Simulation summary

[r2SCAN] CaMgGa3 (I-4m2): average volume per atom = 20.6 Å3/atom
[r2SCAN] Pd8Pb (I4/mmm): net magnetization = 0.00 Bohr magnetons per atom
[GW (G0W0@r²SCAN)] In2CaP2 (No. 194), start: r²SCAN: calculated bandgap = 1.26 eV
[r²SCAN+rVV10] SnHgAg2SeS3 (No. 1): formation energy from the elements = -0.29 eV per atom
[r²SCAN with independent particles and HSE06's gap] Ga16Ag15TlSe24S8 (No. 1), gap: HSE06, wavelength: 589, thickness: 500: spread in the absorption edge across light polarizations = 0.33 eV, linear absorption coefficient at a wavelength of 589 nm = 4.34 per μm, photovoltaic efficiency limit for an absorber thickness of 500 nm = 23.6 %, high-frequency dielectric constant ε_∞ in the independent-particle approximation = 6.99
[r2SCAN] Th2CoN3 (No. 71): net magnetization = 0.00 Bohr magnetons per atom
[r2SCAN] In9Ni13 (No. 12): net magnetization = 0.00 Bohr magnetons per atom
[the study of a defect (r²SCAN, against HSE06's band edges, with one trapped carrier's self-interaction removed)] Ag2ZnC2O6 (No. 148), Li substituting for Zn: defect formation energy E_f (E_F at midgap, most favorable chemical potentials) = 0.12 eV
[the study of a defect (r²SCAN, against HSE06's band edges)] Cd2GeAs4 (No. 62), Si at an interstitial site: defect formation energy E_f (E_F at midgap, most favorable chemical potentials) = 3.05 eV, interstitial E_f at E_F = E_g/2 (elemental chemical potential) = 2.68 eV
[r2SCAN] Ni5Al6 (P-3m1), (11-21) surface, no spin: surface energy = 1.98 J m⁻²
[HSE06] tetragonal barium metatitanate: calculated bandgap = 3.37 eV; vs measured: band gap = 3.3 eV (tetragonal)
[r2SCAN] Ba2AgO3 (Cmcm): crystal density = 6.53 g/cm^3, ΔE vs. competing phases = -46 meV atom⁻¹, cohesive energy (E_coh) = 4.62 eV per atom
[r2SCAN] AlRh2Ca2 (No. 71): shear modulus = 34 GPa, Young's modulus (Y) = 89 GPa
[r²SCAN+rVV10] IrTeI (Pmmn): net magnetization = 0.00 Bohr magnetons per atom
[r2SCAN] In9Ni4Tb11 (No. 65): formation energy from the elements = -0.63 eV per atom
[r²SCAN+rVV10] Pd2MgSb (No. 225), (111)-oriented surface: WF = 4.82 eV